Computed values

1. Cs3TaO4 (Pnma): r²SCAN rigidity modulus 8 GPa, modulus of elasticity in tension 21 GPa